Simulation summary

With r²SCAN ΔSCF on r²SCAN+rVV10 geometries, we obtain for a surface Ti atom (bonded to 5 O, and to O of the adsorbate; 1.6 Å below the adsorbate-free surface's top heavy atom) beside the adsorbed product of the step O-Ti(C5Me5)(OMe)2* + H2O → O-Ti(C5Me5)(OH)(OMe)* + MeOH (earlier: Ti(C5Me5)(OMe)3 binds at O-H and loses OMe as MeOH) on hydroxyl-covered anatase TiO2(001) with a terminal OH density of 4.7 × 10¹⁴ cm⁻² (coverage 0.78 per nm²) (remark: its lab check passed, but had no case like this; the real surface's full reconstruction is left out; the product may have lower forms; less sure, as electrons probably drifted into a level that the hole pulls down; less sure for a transition metal in a compound) a Ti 2p3/2 binding energy shift relative to the substrate peak of 0.00 eV and a screening component of the substrate-referenced titanium 2p3/2 binding-energy shift of 0.02 eV. Calculations on the etch step H2O2(g) → H2O (near the surface, with no covalent bond to it) + O (on the site's neighbour Si and a further Si), with the surface's Si-Si parted (the first reaction of H2O2 near the Si-Si back bond of (*Si)2(*SiH)SiH; biaxially strained by -2%) on Si(100)-(2×1), with one H on each dimer atom (1.14 nm² cell) with transition-state theory on rev-vdW-DF2//r²SCAN+rVV10 (remark: r2SCAN+rVV10 missed its lab check on barriers; another bond may react more easily) yield a log10 of the rate of passage through the TS in s⁻¹ per free site from the gas-phase reactant at 1 Torr and 25 °C of -3.2, a log10 of the rate of passage through the TS in s⁻¹ per free site from the gas-phase reactant at 1 Torr and 250 °C of -0.6, a log10 of the rate of passage through the TS in s⁻¹ per free site from the gas-phase reactant at 1 Torr and 600 °C of 0.9, a log10 of the rate constant in s⁻¹ for reaction from the adsorbed state at 25 °C of 3.4 and a log10 of the rate constant in s⁻¹ for reaction from the adsorbed state at 250 °C of 7.2. With ωB97M-V/C-PCM//B3LYP-D4, we obtain for the aqueous cleavage of the Si-O bond of SiF-O at a corner of the prism Si6O9, on the edge between its two triangles, whose other corners bear H (a cluster model of SiO2) by HF with H3O⁺ (3 further explicit waters, etchant at 1 mol/L, its parts already together, associative path) (remark: this method missed its lab check) a largest free energy barrier at 25 °C measured from the reactants or any preceding minimum of 72.2 kJ/mol and a lg(k/s⁻¹) per bond from Eyring theory at 25 °C and c(preassociated etchant) = 1 mol/L of 0.1. With HISS, we obtain for a regular Hf-O bond near the interface of HfO2/nitrided SiO2 on Si(001) (1.1 Å into the amorphous SiO2 from interface 2, the first interface of SiO2 with HfO2, total charge 0, reaction: Hf-O + HF → Hf-F + H-O) (remark: one path at one site in one model; may include a change elsewhere in the stack; not checked against measurements) an E_IS − E(site⁰) − E(HF, gas) of -0.22 eV and a final-state energy relative to the isolated neutral site and gas-phase HF of 1.52 eV. Calculations on P substituting for O (PO) in β-gallium oxide (on the O site with 3 Ga neighbours at a mean 1.91 Å, net spin 1 μB at charge 0 and 0 μB at charge -1) with HSE06 (remark: one charge is never the lowest (negative U)) yield a (0/-) defect level above the top of the valence band of 2.76 eV and a (0/-) defect level below the bottom of the conduction band of 1.45 eV. Calculations on a hydroxyl's O at interstitial H (charge +1) in InGaZnO4 (amorphous, low density, 5.24 g/cm³) with r²SCAN ΔSCF (remark: a learned potential made the glass; some sites aren't minima in HSE06; some sites include a lasting rearrangement of the glass) yield a site-to-site variation (1σ) in the O 1s core-level shift across 36 sites of 0.47 eV. Calculations on an O atom (bonded to 2 In and 1 Zn; 3.30 Å from the defect) at interstitial H (charge +1; as a hydroxyl; nearest metals Zn at 2.4 Å, In at 2.6 Å, In at 2.7 Å, In at 2.7 Å and Zn at 3.0 Å) in In-Zn-O in the amorphous phase (In:Zn at. ratio 2:1) with r2SCAN (remark: such values missed their lab check; a learned potential made the glass; includes a lasting rearrangement of the glass; the sign means little, as η is near 1) yield a ¹⁷O quadrupolar coupling constant C_Q of 4.05 MHz and an EFG asymmetry parameter η of 0.91. Calculations on Na substituting for Al (NaAl) in cubic aluminum antimonide (charge -2, no free-carrier scattering, 1e20 defects/cm³) with r²SCAN + T-matrix and Boltzmann transport (remark: this method missed its lab check on dopants that give free carriers; the defect's scattering is probably a little low) yield a mean defect-induced phonon scattering rate at 0.5 THz of 0.32 ns⁻¹, a mean defect-induced phonon scattering rate at 1 THz of 38 ns⁻¹, a mean defect-induced phonon scattering rate at 1.5 THz of 80 ns⁻¹, a mean defect-induced phonon scattering rate at 2 THz of 90 ns⁻¹ and a mean defect-induced phonon scattering rate at 3 THz of 68 ns⁻¹. Calculations on Si-O bond cleavage of Si(OH)2-O in ring Si(OH)2O(SiH2O)2 (strained-SiO2 cluster model) by H2O with NH3 assistance, in aqueous solution (3 further explicit waters, etchant at 1 mol/L, an alternative to the lowest path found, associative path) with PBE0-D3(BJ)/SMD//B3LYP-D4 (remark: this method missed its lab check) yield a largest free energy barrier at 25 °C measured from the reactants or any preceding minimum of 54.1 kJ/mol. Calculations on the reaction Ni(iPr-dad)2* → Ni(iPr-dad)* + iPr-dad* on Ni/Si-terminated NiSi(111) precovered with 7.8 Ni per nm² (1.54 nm² cell, iPr-dad: 1,4-diisopropyl-1,4-diazabutadiene) with harmonic transition-state theory on optB88-vdW//rev-vdW-DF2 (remark: the same calculation in rev-vdW-DF2 missed its lab check on clean surfaces' barriers; DFT didn't follow the whole path; may be too fast, as any rise to the separated fragments isn't counted) yield a log10(k_f/s⁻¹) at 200 °C of 1.8, a log10(k_f/s⁻¹) at 300 °C of 4.0, a log10(k_f/s⁻¹) at 400 °C of 5.5 and a base-10 logarithm of the reactive sticking coefficient at 300 °C of 0.0. Calculations on a C atom (bonded to 5 Ti at 2.00 to 2.17 Å; 2.1 Å from the defect's centre; 2.0 Å into the electrode from the electrode's outer plane) at a Ti vacancy (4.1 Å into the electrode from the electrode's outer plane) in a stack of monoclinic HfO2(001) between Ti3AlC(001) electrodes with r²SCAN ΔSCF (remark: atoms' shifts narrowly missed their lab check; one small model of the interface; the stack's own moments are left out) yield a C 1s BE (vs. E_F, calibrated to one measured line) of 281.61 eV and a shift in the carbon 1s binding energy from its average in the interior of the electrode in the structure without the defect of -0.37 eV. Calculations on the aqueous cleavage of the Ge-O bond of Ge(OH)3-OSiH3 (a cluster model of SiGe's oxide) by oxalic acid (3 further explicit waters, etchant at 1 mol/L, associative path) with ωB97M-V/SMD//B3LYP-D4 (remark: this method missed its lab check) yield a gas-phase electronic contribution to ΔG‡ at 25 °C of 20.6 kJ/mol, an implicit solvation term in ΔG‡ (25 °C) of -39.3 kJ/mol, a contribution of the zero-point energy change to the free energy of activation at 25 °C of 4.3 kJ/mol, a thermal enthalpy contribution to the Gibbs free energy of activation at 25 °C of -4.7 kJ/mol and a contribution of the entropy of activation to ΔG‡ at 25 °C (−TΔS‡) of 69.5 kJ/mol.